Calculated properties

Task: estimate the scalar-relativistic r2SCAN result for the Ne + Sn system (two neutral atoms in free space) (lowest electronic state found).
Answer: energy of the next electron configuration found above the lowest (0.4 Å apart) 0.28 eV, energy of the next electron configuration found above the lowest (0.45 Å apart) 0.53 eV, energy of the next electron configuration found above the lowest (0.8 Å apart) 0.63 eV, energy of the next electron configuration found above the lowest (0.9 Å apart) 0.08 eV, energy of the next electron configuration found above the lowest (2.4 Å apart) 0.69 eV and energy of the next electron configuration found above the lowest (2.6 Å apart) 0.45 eV